With r2SCAN, we obtain for Zr-for-Al substitution at the Σ5 (310)[001] STGB of θ-CuAl2 (solute at the most compressed Al site of the GB, 1 atom per 0.91 nm²) (remark: not checked against measurements) a segregation energy from a substitutional site in bulk CuAl2 (negative if bound) of 1.29 eV.
With RPBE, we obtain for P substituting for Al at the coincidence θ-CuAl2–TaN interface (Al-terminated CuAl2(001), N-terminated WC-type TaN(0001)) (areal solute density 1/1.08 nm⁻², commensurate 3:15 surface cells, θ = 15°, ε(TaN) = 0.1%, -3.7%) (remark: not checked against measurements; an idealized interface, with no sites tried inside the TaN) a segregation energy from a substitutional site in bulk CuAl2 (negative if bound) (most stable site) of -0.53 eV.